- ScMg$_2$Zn (No. 51): r²SCAN formation energy from the elements -0.15 eV atom⁻¹
- Zr2Co12P7 (P-6): r2SCAN+DMFT at 600 K with a fixed double counting change in resistivity ρ on lowering the assumed scattering rate from Γ to Γ/10 29 %, κ$_{el}$ (DMFT, PM phase, T = 600 K) 5.3 W/(m·K)